Computed values

[r²SCAN+U] Rb2Co2O5 (R-3m): ferromagnetic stabilization energy relative to the lowest competing magnetic order = -464.4 meV per magnetic atom
[r²SCAN+U] BeFe2(SO4)F4 (Amm2): ferromagnetic stabilization energy relative to the lowest competing magnetic order = -3.1 meV per magnetic atom
[r2SCAN] Fe2CoRh (Fm-3m): ferromagnetic stabilization energy relative to the lowest competing magnetic order = 189 meV per magnetic atom
[r²SCAN+U+rVV10] MnPO4 (P2_1/c): ferromagnetic stabilization energy relative to the lowest competing magnetic order = 3.5 meV per magnetic atom